Calculations on francium yttrium lutetium sulfide (Fr3YLu2S6) (C2/m, monoclinic) (at 1 GPa) with HSE06 hybrid DFT yield a calculated lowest direct bandgap of 3.352 eV and a m_h* (harmonic average over directions) of 0.545 m₀. With HSE12s, we obtain for a nanosheet of ordered GeSe0.5Te0.5 (+3% uniaxial strain along a shortest lattice vector) a calculated lowest direct bandgap of 1.057 eV and a m_h* (harmonic average over directions) of 0.106 m₀.